{"formula": "trigonal Sr6PdNi", "sg": "No. 163", "case": "substitutional Ag on the Pd site (Ag(Pd)), 1 in 4", "xc": "r2SCAN+rVV10", "computed HOMO-LUMO gap [eV]": 0.000}
{"formula": "4Hc-TaSe2", "sg": "No. 186", "case": "substitutional Sn on the Ta site (Sn(Ta)) (site 1 of 2), 1 in 12", "xc": "r2SCAN+D3(BJ)", "DOS within ~0.4 eV of EF [states/eV per atom]": 0.608}
{"formula": "rhombohedral Ga2Al3N3P2", "sg": "No. 160", "case": "substitutional In on the Al site (In(Al)) (next to 1 N), 1 in 12", "xc": "DFT (PBEsol)", "DOS within ~0.4 eV of EF [states/eV per atom]": 0.110}
{"formula": "TaMnFeSn", "sg": "F-43m", "case": "neutral Fe-on-Sn antisite, 32-atom cell", "xc": "rev-vdW-DF2", "total magnetization of the cell [Bohr magnetons]": 3.996, "max. atomic spin moment ms [Bohr magnetons]": 2.619}
{"formula": "Sb3Se4", "case": "sheet", "xc": "DFT (PBEsol)", "lattice constant a [Å]": 4.144, "cell parameter along the b axis [Å]": 7.239, "z_max − z_min of the atomic positions [Å]": 9.778}
{"formula": "trigonal Au2CuSn3", "sg": "No. 149", "xc": "DFT (PBEsol)", "DOS within ~0.4 eV of EF [states/eV per atom]": 0.374}
{"formula": "PdNi4", "case": "(100) film, about 7 Å thick ({211} on the underlying cubic axes)", "xc": "PBEsol+SOC", "work function Φ [eV]": 4.9}
{"formula": "MnFe2CoNi2", "sg": "P4mm", "xc": "DFT (PBEsol)", "average volume per atom [Å3/atom]": 10}
{"formula": "B2 IrAl", "case": "substitutional Pd on the Al site (Pd(Al)), 1 in 16", "xc": "DFT (PBEsol)", "substitutional energy [eV]": 2.2}
{"formula": "rhombohedral Sc4IrCu2Al", "sg": "No. 166", "case": "(10-10)-oriented surface, 6.6 Å film", "xc": "r2SCAN+SOC", "work function Φ [eV]": 3.5}
{"formula": "cobaltite (CoAsS)", "case": "(0 1 0)-oriented surface, 11.0 Å film", "xc": "DFT (PBEsol)", "E_surf [J/m²]": 1.5}
{"formula": "Au3Ag8", "case": "(100) film, about 9 Å thick ({510} on the underlying cubic axes), with Pd for the outermost Ag", "xc": "DFT-LDA", "DOS within ~0.2 eV of EF [states/eV per atom]": 0.298}
{"formula": "In2GaP3", "sg": "P21", "case": "neutral P vacancy (next to 1 Ga and 3 In), 24-atom cell, from the pure elements", "xc": "rMS-RPBEl", "remark": "doubtful: it includes the strain energy of another functional's geometry", "E_form [eV]": 2.4}
{"formula": "orthorhombic ordered InAs0.5Sb0.5", "sg": "No. 26", "xc": "PET-OMat-S (machine-learned potential)", "average volume per atom [Å3/atom]": 33}
{"formula": "tetragonal ScRhAu2", "sg": "No. 123", "case": "substitutional Lu on the Sc site (Lu(Sc)), 1 in 8", "xc": "PET-OMAD-S (machine-learned potential)", "substitutional energy [eV]": 0.5}
{"formula": "BaScAuSe3", "sg": "P21/m", "xc": "DFT (PBEsol)", "computed Eg (direct) [eV]": 0.207}
{"formula": "monoclinic Sb4AsPTeS3", "sg": "No. 8", "xc": "HSE06+D3", "average distance from As to its 3 nearest neighbors [Å]": 2.569, "average distance from P to its 3 nearest neighbors [Å]": 2.510}
{"formula": "tetragonal CsRbCaCl4", "sg": "No. 107", "case": "(1 0 0)-oriented surface, 5.3 Å film", "xc": "DFT (PBEsol)", "E_surf [J/m²]": 0.1}
{"formula": "orthorhombic BaMgS2", "sg": "No. 62", "case": "(0 0 1)-oriented surface, 13.8 Å film", "xc": "HISS", "remark": "doubtful: it includes the strain energy of another functional's geometry", "E_surf [J/m²]": 0.6}
{"formula": "CdZn2STe2", "sg": "P3m1", "xc": "hybrid DFT (HSE06)", "computed Eg (direct) [eV]": 1.556}
{"formula": "tetragonal NbPt9Zn2", "sg": "No. 123", "case": "neutral Pt monovacancy (V(Pt)) (site 2 of 4), 24-atom cell, from the pure elements", "xc": "hybrid DFT (HSE06)", "remark": "doubtful: it includes the strain energy of another functional's geometry", "E_form [eV]": 1.5}
{"formula": "rock-salt InP", "case": "substitutional Ca on the In site (Ca(In)), 1 in 16", "xc": "HSE12", "DOS within ~0.4 eV of EF [states/eV per atom]": 0.385}
{"formula": "monoclinic Cu2CdGeSTe3", "sg": "No. 8", "case": "substitutional I on the Te site (I(Te)) (site 1 of 2), 1 in 12", "xc": "r2SCAN+SOC", "remark": "doubtful: it includes the strain energy of another functional's geometry", "substitutional energy [eV]": 0.4}
{"formula": "hexagonal TiW2NbSe8", "sg": "No. 187", "case": "neutral Nb-on-W antisite (Nb(W)), 36-atom cell, from the pure elements", "xc": "LAK", "remark": "doubtful: it includes the strain energy of another functional's geometry", "E_form [eV]": -1.2}